Calculated properties

| crystal | space group | functional | result |
|---|---|---|---|
| triclinic C13H10BrNO2 | P-1 | r2SCAN+rVV10 | magnitude of C_Q(Br) 548 MHz; highest nuclear quadrupole resonance frequency of bromine 274 MHz |
| NiPtCuGa | Pmmm | r2SCAN meta-GGA | magnitude of C_Q(Cu) 19.2 MHz; highest nuclear quadrupole resonance frequency of copper 10.1 MHz; EFG V_zz (Ga) 2.26 ×10²¹ V/m²; (V_xx − V_yy)/V_zz at the Ga site 0.30; magnitude of C_Q(Ga) 9.35 MHz; highest nuclear quadrupole resonance frequency of gallium 4.75 MHz |
| tetragonal BaMgS2 | P4/nmm | r2SCAN+rVV10 | magnitude of C_Q(Mg) 0.142 MHz; highest nuclear quadrupole resonance frequency of magnesium 0.042 MHz |
| cubic Ta3CoGa2C | Fd-3m | r2SCAN meta-GGA | magnitude of C_Q(Co) 49.6 MHz; highest nuclear quadrupole resonance frequency of cobalt 10.6 MHz; EFG V_zz (Ga) 3.03 ×10²¹ V/m²; (V_xx − V_yy)/V_zz at the Ga site 0.00; magnitude of C_Q(Ga) 12.5 MHz; highest nuclear quadrupole resonance frequency of gallium 6.26 MHz |